Compound; Case; Theory; Remark; Result
H at an interstitial site near the interface between the MoS2 monolayer and its amorphous Al2O3 overlayer; 0.4 Å deep on the ML MoS2 side of interface 1, +1 charge state bonded to 1 O, -1 charge state bonded to 1 S; TASK; "one site in one model; one charge is only metastable; its depth differs with its charge; the same calculation in HSE06 missed its lab check"; CTL (+1/-1) referenced to the VBM of single-layer MoS2 2.83 eV
interstitial O near the interface of amorphous SiO2 on monolayer MoS2; 0.1 Å into the monolayer MoS2 from interface 1, bonded to 1 S at charge 0, bonded to 1 S at charge -2; r²SCAN+rVV10; "one site in one model; one charge is only metastable; includes a wider rearrangement of the stack; not converged with the cell's size; a charge may be bound only by the small cell; the same calculation in HSE06 missed its lab check"; CTL (-1/-2) referenced to the VBM of single-layer MoS2 2.05 eV
O at an interstitial site near the interface between the MoS2 monolayer and its amorphous HfO2 overlayer; 0.4 Å into the monolayer MoS2 from interface 1, bonded to 3 Hf at charge +1, bonded to 3 Hf at charge -2; HISS; "one site in one model; one charge is only metastable; includes a wider rearrangement of the stack; the defect moves or rebonds away from this site; not converged with the cell's size; its depth differs with its charge; the same calculation in HSE06 missed its lab check"; CTL (0/-1) referenced to the VBM of single-layer MoS2 3.17 eV